DFT results

## hexagonal NbLaSi3 [P63/mmc]
r²SCAN results
unscreened plasma frequency: 3.08 eV
rms band velocity at the Fermi level: 3.51 ×10⁵ m/s
electrical resistivity times electron MFP: 21.3 ×10⁻¹⁶ Ω m²
smallest principal plasma frequency: 2.87 eV
maximum plasma frequency: 3.46 eV
ρ × λ (best axis): 17.9 ×10⁻¹⁶ Ω m²

## orthorhombic Ir5TaZr6 [Cmmm]
r²SCAN results
unscreened plasma frequency: 4.18 eV
rms band velocity at the Fermi level: 4.89 ×10⁵ m/s
electrical resistivity times electron MFP: 14.3 ×10⁻¹⁶ Ω m²
smallest principal plasma frequency: 3.87 eV
maximum plasma frequency: 4.74 eV
ρ × λ (best axis): 11.6 ×10⁻¹⁶ Ω m²

## Y6PtAu5 [Immm]
r²SCAN results
unscreened plasma frequency: 4.86 eV
rms band velocity at the Fermi level: 6.24 ×10⁵ m/s
electrical resistivity times electron MFP: 13.6 ×10⁻¹⁶ Ω m²
smallest principal plasma frequency: 4.66 eV
maximum plasma frequency: 5.03 eV
ρ × λ (best axis): 12.7 ×10⁻¹⁶ Ω m²

## cubic Fe4MoSc [F-43m]
r²SCAN results
unscreened plasma frequency: 3.11 eV
rms band velocity at the Fermi level: 2.12 ×10⁵ m/s
electrical resistivity times electron MFP: 12.0 ×10⁻¹⁶ Ω m²
transport spin polarisation: -22 %

## tetragonal Cu2AcGeSi [I4mm]
r²SCAN results
unscreened plasma frequency: 5.05 eV
rms band velocity at the Fermi level: 7.90 ×10⁵ m/s
electrical resistivity times electron MFP: 15.5 ×10⁻¹⁶ Ω m²
smallest principal plasma frequency: 4.96 eV
maximum plasma frequency: 5.21 eV
ρ × λ (best axis): 13.8 ×10⁻¹⁶ Ω m²

## orthorhombic In2Zr [Cmmm]
r²SCAN results
unscreened plasma frequency: 3.72 eV
rms band velocity at the Fermi level: 5.83 ×10⁵ m/s
electrical resistivity times electron MFP: 21.9 ×10⁻¹⁶ Ω m²
smallest principal plasma frequency: 2.98 eV
maximum plasma frequency: 4.06 eV
ρ × λ (best axis): 18.0 ×10⁻¹⁶ Ω m²

## monoclinic Ga7Co2Mg3 [C2/c]
r²SCAN results
unscreened plasma frequency: 3.20 eV
rms band velocity at the Fermi level: 4.02 ×10⁵ m/s
electrical resistivity times electron MFP: 20.9 ×10⁻¹⁶ Ω m²
smallest principal plasma frequency: 2.10 eV
maximum plasma frequency: 3.86 eV
ρ × λ (best axis): 15.7 ×10⁻¹⁶ Ω m²

## cubic Ir3Rh [Pm-3m]
r²SCAN results
unscreened plasma frequency: 9.87 eV
rms band velocity at the Fermi level: 7.40 ×10⁵ m/s
electrical resistivity times electron MFP: 3.95 ×10⁻¹⁶ Ω m²